{"compound": "Ru at the Σ5 (210)[001] symmetric tilt grain boundary in fcc Cu", "system": "1.17 solute atoms per nm²", "method": "DFT (PBEsol)", "remark": "the same calculation in r2SCAN missed its lab check", "lowest segregation energy E_seg,min with respect to the most stable solute site in bulk Cu (negative if bound) [eV]": -0.07}